Calculated properties

We ran r2SCAN on Sr₃Pd₈In intermetallic in #160 and found that its ε″ (interband, 0.5 eV) is 28, its ε″ (interband, 0.75 eV) is 46, its ε″ (interband, 1 eV) is 44, its ε″ (interband, 1.25 eV) is 39, its ε″ (interband, 1.5 eV) is 35 and its ε″ (interband, 2 eV) is 17.
We ran r2SCAN on Hf₆NiSb₂ (hafnium nickel antimonide) in #189 and found that its ε″ (interband, 0.5 eV) is 25, its ε″ (interband, 0.75 eV) is 32, its ε″ (interband, 1 eV) is 28, its ε″ (interband, 1.25 eV) is 28, its ε″ (interband, 1.5 eV) is 29 and its ε″ (interband, 2 eV) is 18.
When CaCuIn2 in Cmcm is calculated with r2SCAN, the ε″ (interband, 3 eV) is 15 and the ε″ (interband, 5 eV) is 4.7.
We ran r2SCAN on PtAgAu intermetallic in #12 and found that its ε″ (interband, 0.5 eV) is 48, its ε″ (interband, 0.75 eV) is 40, its ε″ (interband, 1 eV) is 29, its ε″ (interband, 1.25 eV) is 22, its ε″ (interband, 1.5 eV) is 21 and its ε″ (interband, 2 eV) is 22.
When Pd₂PtBi intermetallic in #123 is calculated with r2SCAN, the ε″ (interband, 0.5 eV) is 27, the ε″ (interband, 0.75 eV) is 19, the ε″ (interband, 1 eV) is 23, the ε″ (interband, 1.25 eV) is 17, the ε″ (interband, 1.5 eV) is 19 and the ε″ (interband, 2 eV) is 46.
When Ac₂Pt₃GaSi₄ (actinium platinum gallium silicide) in #115 is calculated with r2SCAN, the ε″ (interband, 0.5 eV) is 75, the ε″ (interband, 0.75 eV) is 31, the ε″ (interband, 1 eV) is 19, the ε″ (interband, 1.25 eV) is 20, the ε″ (interband, 1.5 eV) is 18 and the ε″ (interband, 2 eV) is 15.
We ran r2SCAN on Lu5Re2C7 in Cmmm and found that its ε″ (interband, 3 eV) is 12 and its ε″ (interband, 5 eV) is 7.5.
When Ti₂TaPb intermetallic in #123 is calculated with r2SCAN, the ε″ (interband, 3 eV) is 19 and the ε″ (interband, 5 eV) is 12.
We ran r2SCAN on ErPd₂Si (erbium palladium silicide) in #62 and found that its ε″ (interband, 0.5 eV) is 47, its ε″ (interband, 0.75 eV) is 35, its ε″ (interband, 1 eV) is 27, its ε″ (interband, 1.25 eV) is 27, its ε″ (interband, 1.5 eV) is 27 and its ε″ (interband, 2 eV) is 23.
When SrAcB₁₂ (strontium actinium boride) in #225 is calculated with r2SCAN, the ε″ (interband, 3 eV) is 4.4 and the ε″ (interband, 5 eV) is 7.6.
When ordered Ta₀.₅Nb₀.₅P in #44 is calculated with r2SCAN, the ε″ (interband, 3 eV) is 16 and the ε″ (interband, 5 eV) is 14.
We ran r2SCAN on Nd2Pd3Ge5 in Ibam and found that its ε″ (interband, 3 eV) is 13 and its ε″ (interband, 5 eV) is 8.1.